Computed values

formula & symmetry & system & theory & remark & substitution energy [eV] \\
\hline
scandium tantalum carbide ScTaC$_{2}$ & #166 & point defect N$_\text{C}$, 1 in 14 & MACE-MPA-0 (machine-learned potential) & - & -1.89 \\
β-hafnium nitride iodide & - & point defect Y$_\text{Hf}$, 1 in 8 & PET-MAD-S 1.6+D3(BJ) (machine-learned potential) & - & 0.03 \\
3C-SiC & F-43m & In substituting for Si, 1 in 16 & DFT (PBE) & doubtful: it includes the strain energy of another functional's geometry & 4.16 \\
NaAg$_{2}$ intermetallic & #227 & point defect In$_\text{Na}$, 1 in 8 & PET-OMAD-S (machine-learned potential) & - & 0.25 \\
yttrium gallium aluminum nitride YGaAl$_{4}$N$_{6}$ & #8 & point defect Si$_\text{Al}$ (site 2 of 4), 1 in 8 & PET-MAD-S 1.6 (machine-learned potential) & - & 1.16 \\
ordered Ga$_{0.5}$Al$_{0.5}$P & #156 & point defect Zn$_\text{Al}$, 1 in 9 & SevenNet-0 (machine-learned potential) & - & 0.85 \\
MoWS2Se2 & P3m1 & Te substituting for Se (next to 3 Mo), 1 in 8 & DFT (r2SCAN) & doubtful: it includes the strain energy of another functional's geometry & 0.88 \\
Ge$_{6}$SiC & #156 & point defect In$_\text{Ge}$ (site 3 of 6), 1 in 24 & rev-vdW-DF2 & doubtful: it includes the strain energy of another functional's geometry & 0.95 \\